Computed values

With MACE-MPA-0 (machine-learned potential), we obtain for orthorhombic TiMo₂Co (Imm2) a min. optical phonon freq. at Γ (imag. as negative) of 113.3 1/cm.
With r²SCAN, we obtain for tetragonal CuZn₂AlS₄ (I4̄) an E_f of -0.99 eV/atom.
With r2SCAN+rVV10, we obtain for Fe2Co (I4/mmm) a V/N of 11.4 Å³/atom.
Calculations on cubic ScNbCo₄ (F4̄3m) with PET-OMat-S (machine-learned potential) yield an arithmetic mean of the Voigt and Reuss shear moduli of 79.08 GPa, an isotropic Young's modulus in the Voigt–Reuss–Hill (VRH) scheme of 204.7 GPa, an elastic constant C11 of 252.4 GPa, an elastic constant C12 of 122.8 GPa, an elastic constant C44 of 90.35 GPa and an isotropic Poisson ratio (VRH) of 0.294.
Calculations on monoclinic MgZnGe₂O₆ (C2/c) with HISS+SOC yield a calculated band gap of 5.49 eV.
With HSE06, we obtain for rhombohedral ScGa₂Al₂N₅ (R3m) (+0.5% (0001) biaxial strain) a min. optical phonon freq. at Γ (imag. as negative) of 69.46 1/cm.
With LDA, we obtain for orthorhombic Ga₂Al₄P₃As₃ (Pmm2) a calculated band gap of 1.19 eV.
With rVV10, we obtain for YPSe4 (P-1) (at 1.5 GPa) a V/N of 25.8 Å³/atom.
Calculations on AcLaTl2SeS3 (Pm) with optB86b-vdW (remark: doubtful: it includes the strain energy of another functional's geometry) yield an E_f of -1.59 eV/atom.
Calculations on Ti₂GaN MAX phase with r2SCAN+D3(BJ)-ATM yield an E_f of -1.36 eV/atom.
Calculations on tetragonal Pd₅Cu (P4/mmm) with PBEsol yield a min. optical phonon freq. at Γ (imag. as negative) of 76.26 1/cm.
With PET-OMAD-S (machine-learned potential), we obtain for cubic Ba₂CdSeO₆ (Fm3̄m) a longitudinal wave speed cL in a polycrystal of 5.556 km s⁻¹, a transverse elastic wave velocity in the polycrystal of 3.041 km s⁻¹ and a Debye temperature from elastic wave velocities of 423.7 K.
Calculations on trigonal Pd₂In₃ (P3̄m1) (uniaxially strained by +2.4% along [0001], zero transverse strain) with PBEsol (remark: doubtful) yield an E_strained − E_unstrained of 6.019 meV per atom.
Calculations on TiSnPtS6 (R3) (+2.4% biaxial strain in the (0001) plane, other dimensions held) with r2SCAN+D3(BJ) (remark: doubtful: the cells may differ in a second way, such as a distortion that only some of them made, so their differences needn't come from the stated change) yield an E_strained − E_unstrained of 12.22 meV per atom.
With HSE06, we obtain for SrCaMgSe3 (C2/c) an E_f of -1.90 eV/atom.
With PET-OMAD-S (machine-learned potential), we obtain for monoclinic Ba₂CaSiO (C2/m) a bulk modulus K of 42 GPa.
With PBEsol, we obtain for trigonal Ag₃AuSn₂ (P3̄m1) (lattice fixed to that of Pd₃AuSn₂) a bulk resistivity × MFP, c direction of 9.483 10⁻¹⁶ Ω m².
With BLYP, we obtain for Cs2KGaF6 (Fm-3m) (on the lattice of Rb2KGaF6) a calculated direct band gap of 6.644 eV.
Calculations on rhombohedral ordered Cd₀.₂Zn₀.₈Se (R3m) with Stillinger-Weber (force field) yield a min. optical phonon freq. at Γ (imag. as negative) of 39.55 1/cm.
With MACE-MPA-0 (machine-learned potential), we obtain for orthorhombic Ti₄PtCu (Cmmm) a V/N of 15.7 Å³/atom.
With LAK, we obtain for cubic Nb₆GePt (Pm3̄) a V/N of 17.8 Å³/atom.
Calculations on rhombohedral Cs₂AuI (R3̄m) with PBEsol yield an average electron effective mass of 0.39 m_0.
With r²SCAN, we obtain for RhNiIn2 (Fm-3m) an electronic DOS in a window of about ±0.2 eV centered on the Fermi energy of 0.615 states/eV per atom, a mean Fermi velocity ⟨vF⟩ of 5.553 10⁵ m/s, an isotropically averaged Drude plasma energy of 6.217 eV and a direction-averaged ρλ of 8.480 10⁻¹⁶ Ω m².
With r²SCAN, we obtain for orthorhombic V₅Ge (Cmmm) (P = 5 GPa) a V/N of 13.0 Å³/atom.
With HSE06, we obtain for monoclinic La₂AlNiO₆ (C2/m) (remark: doubtful: the cell and its end members may not have kept one structure) an E_mix (ref. LaNiO₃ and LaAlO₃, both Imma) of -44.77 meV per atom.
With r²SCAN, we obtain for trigonal K₂BaMnBr₆ (P3̄m1) a V/N of 39.9 Å³/atom.
Calculations on V₂CSn MAX phase with LAK (remark: doubtful: it includes the strain energy of another functional's geometry) yield an E_f of -0.28 eV/atom.
With SevenNet-l3i5 (machine-learned potential), we obtain for monoclinic Sr₂OBrI (C2/m) an arithmetic mean of the Voigt and Reuss shear moduli of 5.45 GPa, an isotropic Young's modulus in the Voigt–Reuss–Hill (VRH) scheme of 14.80 GPa, an isotropic Poisson ratio (VRH) of 0.357, a longitudinal wave speed cL in a polycrystal of 2.523 km s⁻¹, a transverse elastic wave velocity in the polycrystal of 1.190 km s⁻¹ and a Debye temperature from elastic wave velocities of 122.7 K.
With r²SCAN, we obtain for monoclinic GaAl₃N₃As (Pm) a V/N of 13.2 Å³/atom.
Calculations on tetragonal Ba₂Ca₄HfO₈ (I4/mmm) with revPBE0+SOC yield a V/N of 17.2 Å³/atom.
Calculations on orthorhombic ordered HfIn₀.₅Ga₀.₅ (Amm2) with r2SCAN+SOC yield an electronic DOS in a window of about ±0.2 eV centered on the Fermi energy of 0.522 states/eV per atom and a mean Fermi velocity ⟨vF⟩ of 5.898 10⁵ m/s.
Calculations on trigonal Zn₂OCl₂ (P3̄m1) with rVV10 yield an E_f of -1.23 eV/atom.